We ran r²SCAN+rVV10 on Al,Ta-codoped polar orthorhombic HfO2 (Pca2₁) with 6.25% Al and 6.25% Ta on the cation sites (no applied stress, one SQS realization with cell contents Hf28Al2Ta2O64) and found that its cell volume normalized per cation site is 32.71 Å^3 and its ⟨δ_polar⟩ of the anions from fluorite sites is 0.258 Å.
We ran binary-encounter-Bethe (BEB) theory on Hartree-Fock orbitals with an ωB97M-V threshold on gaseous Ru(dmpd) (name: (2,4-dimethylpentadienyl)ruthenium) (remark: not checked against measurements; Hartree-Fock's electronic state may differ from DFT's) and found that its total cross section for ionization by electron impact at 50 eV is 22.6 Å², its total cross section for ionization by electron impact at 70 eV is 23.7 Å², its total cross section for ionization by electron impact at 100 eV is 23.0 Å², its total cross section for ionization by electron impact at 200 eV is 18.2 Å², its total cross section for ionization by electron impact at 500 eV is 10.7 Å² and its total cross section for ionization by electron impact at 1000 eV is 6.50 Å².